{"formula": "CH₂CH(CH₂)NC(CH₃)NC(CH₂)CH₂* dissociation to CH₃CNCH(CH₂)CH₂* + CH₂C(CH₂)N* on NiAl(100)-Al", "xc": "rev-vdW-DF2", "remark": "this method missed its lab check", "forward activation barrier from the adsorbed reactant [eV]": 0.94}
{"formula": "gaseous Ta(OMe)3", "case": "name: trimethoxotantalum", "xc": "CCSD(T)//ωB97X-D3(BJ)", "remark": "not checked against measurements", "vertical ionization energy [eV]": 5.87, "adiabatic ionization energy [eV]": 5.78}
{"formula": "RuO4 adsorbed on Ru/Si-terminated CsCl-type RuSi(110) precovered with 4.1 N(CH3)2 per nm²", "case": "in-plane cell area 0.97 nm²", "xc": "rev-vdW-DF2", "remark": "the surface itself rearranges; the layer rearranges into a higher form than its reference, and a lower one may exist; an adsorbed state may be short-lived", "minimum Ru-Ru bond length between adsorbate and surface [Å]": 2.38, "shortest Ru-Si distance (adsorbate Ru, surface Si) [Å]": 2.92, "shortest O-Si distance (adsorbate O, surface Si) [Å]": 1.67, "shortest O-Ru distance (adsorbate O, surface Ru) [Å]": 2.07, "max. Ru-O bond length (adsorbate) [Å]": 2.23}
{"formula": "gas-phase abstraction Ir(MeCp)(chd) + F → Ir(cyclo[C(CH2)CHCHCHCH])(chd) + HF", "case": "chd: 1,3-cyclohexadiene", "xc": "ωB97X-D3(BJ)", "r(C–H) of the reacting bond in the first reactant [Å]": 1.10, "MBO(C–H) for the reacting bond in the first reactant": 0.96, "Ir partial charge in the first reactant (Hirshfeld scheme) [e]": 0.15, "reaction-centre C charge in the first reactant by Hirshfeld partitioning [e]": -0.11}
{"formula": "monoclinic HfO2", "sg": "P21/c", "case": "Ca on Hf's site next to interstitial H, net spin 1 μB at charge +2 and 0 μB at charge +1", "xc": "HISS", "remark": "the same atoms are lower as another defect", "generalized coordinate change ΔQ, charge states +2/+1 [amu^½ Å]": 3.60, "max. atomic displacement, +2/+1 [Å]": 0.15}
{"formula": "C", "sg": "Fd-3m", "case": "Mg on C's site next to Mg on C's site, in its lowest form at each charge", "xc": "hybrid DFT (HSE06)", "charge-state -2 relaxation volume, Fermi level pinned to the valence band edge [Å³]": 17.7, "ΔV_rel (q = -2, E_F = E_C) [Å³]": 16.0, "gradient of formation energy against tensile biaxial strain, (001) plane, charge -2, p-type limit (E_F at VBM) [meV/%]": -917, "strain derivative of the defect formation energy for uniaxial stress along [110] (tensile strain positive), charge state -2, E_F at the VBM, minimum over defect orientations [meV/%]": -597, "formation energy change per unit tensile strain under [110] uniaxial stress, highest value over orientations, q = -2, E_F at the valence band maximum [meV/%]": -311}
{"formula": "the aqueous cleavage of the Si-C bond of Si(OSiH3)2(OH)-CH3 (a cluster model of a low-k organosilicate) by NH2O⁻", "case": "3 further explicit waters, etchant at 1 mol/L, a second alternative to the lowest path found, associative path", "xc": "ωB97M-V/SMD//B3LYP-D4", "remark": "this method missed its lab check", "Gibbs free energy barrier at 25 °C (largest rise from the reactants or any preceding minimum) [kJ mol⁻¹]": 157.6}
{"formula": "zincite (zinc oxide)", "case": "Cu_Zn–Sn_Zn center, charge +2, spin 1/2, about C1 symmetry, nucleus: O with 4 Zn at 1.96 to 1.98 Å, 4.88 Å from the atom with the most spin", "xc": "r2SCAN on HSE06 geometries", "oxygen-17 quadrupole coupling constant (QCC) [MHz]": -0.34, "spin-up minus spin-down electron count in the atom's Voronoi cell [electrons]": 0.008}
{"formula": "a-InZnO (In:Zn = 1:5)", "case": "Zn atom (bonded to 4 O; 3.15 Å from the defect) at an O vacancy (charge 0; the missing O was bonded to 1 In and 3 Zn; nearest metals Zn at 1.5 Å, Zn at 2.0 Å, Zn at 2.4 Å, In at 2.5 Å and Zn at 3.1 Å)", "xc": "DFT (r2SCAN)", "remark": "not checked against measurements; a learned potential made the glass; with the core hole its sign may differ", "Zn 1s BE shift (initial state only) vs. mean Zn BE of the defect-free film [eV]": 0.10, "initial-state Zn 1s core-level binding energy shift relative to the same atom in the defect-free structure [eV]": 0.06}
{"formula": "hexagonal titanium silicon carbide", "sg": "P6₃/mmc", "case": "diffusion of interstitial Na", "xc": "DFT (r2SCAN)", "remark": "not checked against measurements", "migration energy in the (001) plane [eV]": 0.24, "upper-bound activation energy for migration in three dimensions [eV]": 6.26, "dissolution energy of Na at the rate-limiting saddle point (reference: bulk sodium) [eV]": 3.93}
{"formula": "reaction of SnCl₂ with HI to form SnClI and HCl in the gas phase", "xc": "transition-state theory with Eckart tunneling on CCSD(T)//ωB97X-D3(BJ)", "remark": "the same calculation in ωB97M-V missed its lab check on rates; overstated, as the saddle lies below the reactants; its basis overbinds saddles with such heavy atoms, so the barrier is probably too low", "log₁₀ of the second-order rate constant (cm³ molecule⁻¹ s⁻¹) in the infinite-pressure limit at 100 °C": -12.2, "log₁₀ of the second-order rate constant (cm³ molecule⁻¹ s⁻¹) in the infinite-pressure limit at 200 °C": -12.3, "log₁₀ of the second-order rate constant (cm³ molecule⁻¹ s⁻¹) in the infinite-pressure limit at 300 °C": -12.4, "log₁₀ of the second-order rate constant (cm³ molecule⁻¹ s⁻¹) in the infinite-pressure limit at 400 °C": -12.4}
{"formula": "Ag diffusion along the coincidence interface of Cu(111) with C-terminated 3C-SiC(-1-1-1)", "case": "13:9 coincidence cell, rotation angle 13.9°, SiC strained by -1.4% and -1.4%", "xc": "DFT (PBEsol)", "remark": "the same calculation in r2SCAN missed its lab check; an idealized interface", "segregation energy referenced to the solute's lowest-energy site in bulk Cu (negative values favor segregation) [eV]": -0.04}
{"formula": "uncovered (111) face of platinum", "case": "C atom (in C6H18N3Ti; bonded to 3 H and N; one of 6 alike) of the adsorbed product of the step Ti(NMe2)4 → Ti(NMe2)3* + NMe2*, adsorption density 0.94 nm⁻²", "xc": "RPBE ΔSCF on r2SCAN+rVV10 geometries", "remark": "not checked against measurements; the program warned about the relaxation's electronic state; the product may have lower forms", "core-level C 1s binding-energy shift (relative to C bonded to 3 H and N in gaseous Ti(NMe2)4, a mean over 8 such atoms, after adding the adsorbate-free surface's work function) [eV]": 0.00}
{"formula": "GeCl₄ adsorbate on a bare m-ZrO₂(1̄11) slab", "case": "not dissociated, surface concentration 0.75E14 cm-2", "xc": "rev-vdW-DF2//r2SCAN+rVV10", "remark": "not checked against measurements; at best metastable, as a reacted form is lower in r2SCAN+rVV10", "ΔE_ads (negative means binding) [eV]": -1.42}
{"formula": "rutile (titanium dioxide)", "case": "Fe_Ti, spin magnetic moments of 5 and 4 μB in charge states -1 and -2, respectively", "xc": "DD-r2SCAN", "remark": "depends on the cell's size; the host also self-traps holes; such values missed their lab check", "PL band width W(0 K) for hole capture by the -2 state [eV]": 0.48}
{"formula": "Ta₂O₅ (amorphous, OH surface density 4.7/nm²)", "case": "etch step HBr(g) → Br (held as an anion, near the surface but with no covalent bond to it) + H (on 1 O) (HBr splitting its H-Br bond, starting over Ta and O), simulation cell of 1.27 nm²", "xc": "r2SCAN+rVV10", "remark": "not checked against measurements; one patch of a glass that a learned potential made; the surface is metastable, as it has a lower form", "E_ads of the reactant (negative if bound) [eV]": -0.44, "product energy minus the sum of the isolated reactant energies [eV]": -1.01}
{"formula": "layered hexagonal AlN held planar, containing substitutional oxygen on 6.25% of anion sites compensated by vacancies on 2.08% of cation sites", "case": "clamped to the wurtzite phase's (0001) plane at +1% biaxial strain, Al47N45O3 cell", "xc": "r2SCAN+rVV10", "remark": "not checked against measurements", "unit-cell dimension a [Å]": 3.135, "c-axis lattice parameter [Å]": 4.327}
{"formula": "α-cristobalite SiO₂(101) slab with single (Q3) silanols at a coverage of 4.9 nm⁻²", "case": "Mo atom (in Cl3HMoO2; bonded to 2 O and 3 Cl, and to O of the surface) of the adsorbed product of the step O-MoCl4* + H2O2 → O-MoCl3(OOH)* + HCl (earlier: MoCl5 binds at O-H and loses Cl as HCl), adsorption density 0.61 nm⁻²", "xc": "HSE06 ΔSCF on r2SCAN+rVV10 geometries", "remark": "its lab check passed, but had no case like this; its calibration, in a metal, may not carry over; the product may have lower forms; about the mean of a spin-split line; functionals disagree widely; less sure for a transition metal in a compound", "BE(Mo 3d5/2) relative to E_vac of the surface prior to adsorption (single-line experimental calibration) [eV]": 239.10}
{"formula": "amorphous mixed oxide of indium, gallium and zinc in the atomic proportions 2:3:1", "case": "O atom (bonded to 2 In and 2 Zn; 3.85 Å from the defect) at an O vacancy holding one H (charge -1; as H on metal; the missing O was bonded to 2 In, 1 Ga and 1 Zn; nearest metals In at 1.7 Å, Zn at 2.2 Å, Ga at 2.3 Å, In at 3.1 Å and Ga at 3.4 Å)", "xc": "HSE06 on r2SCAN geometries", "remark": "such values missed their lab check; a learned potential made the glass; it may ionize in a larger cell; metals trap two of the electrons, and in HSE06 such forms are almost never as stable as charge +1", "NQCC C_Q for ¹⁷O [MHz]": 2.09}
{"formula": "bixbyite In2O3", "sg": "Ia-3", "case": "Zn on In's site, on the In site with 6 O neighbours at a mean 2.19 Å, net spin 2 μB at charge +1 and 1 μB at charge 0", "xc": "DD-r2SCAN", "remark": "the same atoms are lower as another defect; such values missed their lab check", "luminescence band width at 0 K for capture of an electron by the defect with charge +1 [eV]": 0.49}
{"formula": "adsorbed MoOCl₃ on Mo(110) with preadsorbed Si at 10.7 atoms/nm²", "case": "in-plane cell area 1.12 nm²", "xc": "rev-vdW-DF2", "remark": "the surface itself rearranges", "intra-adsorbate Mo–O bond length [Å]": 2.15}
{"formula": "a-GaZnO (Ga:Zn = 1:1)", "case": "Ga atom (with a share of the trapped electrons; neighbours O at 1.86, 1.87 and 1.89 Å; H at 1.53 Å; nearest metal Zn at 2.90 Å; 1.53 Å from the defect) at an O vacancy with one H 3.9 Å away (charge -1; as H on metal; the missing O was bonded to 3 Ga; the metals nearest to the vacant site are Ga at 1.3 Å, Ga at 1.5 Å, Zn at 1.8 Å, Zn at 3.2 Å and Zn at 3.3 Å)", "xc": "DFT (r2SCAN)", "remark": "not checked against measurements; a learned potential made the glass; metals trap two of the electrons; without the cell's charged background, about 0.2 eV higher per unit of positive charge; with the core hole its sign may differ", "Ga 1s BE shift (initial state only) vs. mean Ga BE of the defect-free film [eV]": -0.16, "initial-state Ga 1s core-level binding energy shift relative to the same atom in the defect-free structure [eV]": -0.34}
{"formula": "4H-silicon carbide", "sg": "P6₃mc", "case": "Moᵢ, 4H polytype, charge +2, spin 1, about Cs symmetry, nucleus: Si with 4 C at 1.86 to 1.88 Å, 3.97 Å from the atom with the most spin", "xc": "DD-PBE0 on HSE06 geometries", "remark": "the ground state is unsure", "spin-up minus spin-down electron count in the atom's Voronoi cell [electrons]": 0.010}
{"formula": "Pca21 ZrO₂ with S replacing 6.25% of the anions", "case": "unstressed, Zr₃₂O₆₀S₄ simulation cell, uniform polarization switching through a tetragonal intermediate structure", "xc": "DFT (LDA)", "remark": "the same calculation in r2SCAN+rVV10 missed its lab check; the tetragonal structure is distorted; real films switch at far lower fields", "theoretical intrinsic coercivity from the steepest slope of the polarization-reversal path, forward [MV/cm]": 20.2, "intrinsic coercive field from max. dE/dP along the path, backward switching [MV/cm]": 21.6}